DFT results

A Ga atom (bonded to 5 O at 1.90 to 2.04 Å; 2.2 Å from the defect's centre; 2.3 Å into the β-Ga2O3 from the interface) at an O vacancy (charge +2; 0.8 Å into the β-Ga2O3 from the interface) in a stack of a-Al₂O₃ on (2̄01)-oriented β-Ga₂O₃ was studied in HSE06 ΔSCF (remark: atoms' shifts narrowly missed their lab check; one small model of the interface; the glass has partly ordered; includes a wider rearrangement of the stack), where its core-level Ga 2p binding-energy shift relative to the mean line inside the β-Ga₂O₃ without the defect equals 0.91 eV.
A Ga atom (neighbours O at 1.88, 1.89, 1.90 and 2.00 Å; H at 1.77 Å; nearest metal In at 2.96 Å; 1.77 Å from the defect) at interstitial H (charge -1; as H on metal; nearest metals Ga at 1.8 Å, In at 1.9 Å, Ga at 2.5 Å, Ga at 2.9 Å and Ga at 3.1 Å) in amorphous InGaO_x (In/Ga = 2/1) was studied in LAK ΔSCF on r2SCAN geometries (remark: not checked against measurements; a learned potential made the glass; usually not the lowest form at this charge; without the cell's charged background, about 0.2 eV higher per unit of positive charge), where its Ga 2p core-level binding energy shift relative to the Ga average in the defect-free film equals -0.29 eV.
The point defect Ir_Ga in zinc blende gallium arsenide (charge +2, atom: Ga with 4 As at 2.44 to 2.52 Å, 4.0 Å from the defect) was studied in r2SCAN ΔSCF (remark: such values missed their lab check, which had only other elements; one k-point can split like atoms by about 0.3 eV), where its ΔBE(Ga 2p) vs. defect-free bulk equals 0.36 eV, its initial-state contribution to the Ga 2p core-level shift relative to the perfect crystal equals 0.42 eV and its core-hole screening component of the gallium 2p XPS chemical shift vs. the defect-free crystal equals -0.06 eV.
A Ga atom (bonded to 4 N at 1.90 to 1.96 Å; 4.0 Å from the defect's centre; 3.5 Å into the GaN from the interface at the Ga face (0001) of GaN) at interstitial H (charge -1; 0.1 Å into the amorphous Al2O3 from the interface at the Ga face (0001) of GaN) in a stack of Al₂O₃-covered GaN(0001) was studied in HSE06 ΔSCF (remark: atoms' shifts narrowly missed their lab check; one small model of the interface; the glass has partly ordered), where its Ga 2p binding energy shift with respect to the same atom without the defect equals -0.58 eV.
A Ga atom (neighbours O at 1.94, 1.95, 1.99, 2.13 and 2.14 Å; H at 1.66 Å; nearest metal Zn at 2.63 Å; 1.66 Å from the defect) at an O vacancy holding two H (charge 0; as two H on metals; the missing O was bonded to 3 Ga and 1 Zn; nearest metals Ga at 1.7 Å, Ga at 2.0 Å, Ga at 2.4 Å, Zn at 2.7 Å and Ga at 3.5 Å) in a-InGaZnO (In:Ga:Zn = 1:4:1) was studied in LAK ΔSCF on r2SCAN geometries (remark: not checked against measurements; a learned potential made the glass), where its Ga 2p core-level binding energy shift relative to the Ga average in the defect-free film equals -0.35 eV.
A Ga atom (bonded to 1 O at 1.91 Å and 3 N at 1.92 to 1.96 Å; bonded to the added O; 1.6 Å into the GaN from the interface at the N face (000-1) of GaN) at an N dangling bond (backed by three Ga) with O in place of the N (charge 0; 1.2 Å into the GaN from the interface at the N face (000-1) of GaN) in a stack of Al₂SiO₅-covered GaN(0001) was studied in PBEsol ΔSCF on HSE06 geometries (remark: atoms' shifts narrowly missed their lab check; one small model of the interface), where its Ga 2p binding energy shift with respect to the same atom without the defect equals 0.17 eV, its initial-state contribution to the Ga 2p core-level shift relative to the same atom without the defect equals 0.07 eV and its final-state contribution to the Ga 2p core-level shift relative to the same atom without the defect equals 0.10 eV.
A Ga atom (with a share of the trapped electrons; neighbours O at 1.85, 1.90 and 1.94 Å; H at 1.94 Å; nearest metal Ga at 2.45 Å; 1.68 Å from the defect) at an O vacancy holding one H (charge -1; as H on metal; the missing O was bonded to 3 Ga; nearest metals Ga at 1.7 Å, Ga at 1.8 Å, Ga at 2.2 Å, Zn at 2.9 Å and Ga at 3.1 Å) in amorphous Ga-Zn oxide (Ga:Zn = 2:1) was studied in HSE06 ΔSCF on r2SCAN geometries (remark: not checked against measurements; a learned potential made the glass; metals trap two of the electrons; without the cell's charged background, about 0.2 eV higher per unit of positive charge), where its Ga 2p core-level binding energy shift relative to the Ga average in the defect-free film equals -0.43 eV.
A Ga atom (neighbours O at 1.84, 1.88, 1.88, 2.00 and 2.08 Å; nearest metal Zn at 2.98 Å) in amorphous In-Ga-Zn oxide (In:Ga:Zn = 5:1:6) (defect-free, quenched sample 5) was studied in LAK ΔSCF on r2SCAN geometries (remark: not checked against measurements; a learned potential made the glass), where its Ga 2p core-level binding energy shift relative to the Ga average in the defect-free film equals -0.35 eV.
Within LAK ΔSCF on r2SCAN geometries, a Ga atom (neighbours O at 1.83, 1.89 and 1.90 Å; H at 1.57 Å; nearest metal Ga at 3.12 Å; 1.57 Å from the defect) at interstitial H (charge -1; as H on metal; nearest metals Ga at 1.6 Å, Ga at 2.2 Å, Ga at 2.6 Å, In at 2.8 Å and Ga at 3.1 Å) in amorphous InGaO_x (In/Ga = 1/2) (remark: not checked against measurements; a learned potential made the glass; usually not the lowest form at this charge; without the cell's charged background, about 0.2 eV higher per unit of positive charge) is found to have a Ga 2p core-level binding energy shift relative to the Ga average in the defect-free film of -0.59 eV.
A nearest-neighbor O_P–V_Ga pair in zinc blende gallium phosphide (No. 216) (charge -2, atom: Ga with 1 O at 1.99 Å and 3 P at 2.38 to 2.40 Å, 2.0 Å from the defect) was studied in r2SCAN ΔSCF (remark: such values missed their lab check, which had only other elements; one k-point can split like atoms by about 0.3 eV; it probably gave Ga-O's shift in GaAs the wrong sign), where its ΔBE(Ga 2p) vs. defect-free bulk equals -0.05 eV.
Within r2SCAN ΔSCF, a nearest-neighbor S_O–V_Ga pair in monoclinic gallium oxide (charge -3, on the Ga site with 4 O at 1.84 to 1.87 Å, the Ga site with 4 O at 1.84 to 1.87 Å, the Ga site with 4 O at 1.84 to 1.87 Å and the O site with 3 Ga at 1.84 to 1.94 Å, atom: Ga with 5 O at 1.95 to 2.12 Å and 1 S at 2.23 Å, 2.2 Å from the defect) (remark: such values missed their lab check, which had only other elements) is found to have a Ga 2p BE shift referenced to the same crystallographic site in the pristine host of -0.95 eV, a Ga 2p XPS chemical shift vs. the mean of all gallium sites in the defect-free crystal of -0.99 eV, an initial-state Ga 2p binding-energy shift with respect to the corresponding site in the pristine crystal of -0.69 eV and a screening contribution to the Ga 2p binding-energy shift with respect to the corresponding site in the pristine crystal of -0.26 eV.
Within HSE06 ΔSCF on r2SCAN geometries, a Ga atom (with a share of the trapped electrons; neighbours O at 1.87, 1.90 and 1.91 Å; nearest metal Ga at 2.54 Å; 1.59 Å from the defect) at an O vacancy with one H 2.2 Å away (charge -1; as H on metal; the missing O was bonded to 2 Ga and 1 Zn; the metals nearest to the vacant site are Ga at 1.6 Å, Ga at 1.6 Å, Zn at 2.1 Å, Ga at 3.2 Å and Zn at 3.4 Å) in a-InGaZnO₄ model prepared by cooling at 3 K/ps (remark: not checked against measurements; a learned potential made the glass; metals trap two of the electrons, and in HSE06 such forms are almost never as stable as charge +1; without the cell's charged background, about 0.2 eV higher per unit of positive charge) is found to have a Ga 2p core-level binding energy shift relative to the Ga average in the defect-free film of -0.33 eV.